Rb2Pt3S4 in Fmmm, O substituting for S, 1 in 16 by DFT-HSE06 → a 6.389 angstrom, lattice constant b 10.81 angstrom, c-axis length 13.40 angstrom, average distance from the impurity site to the 3 nearest atoms 2.097 angstrom, relative change in mean atomic volume -0.879 %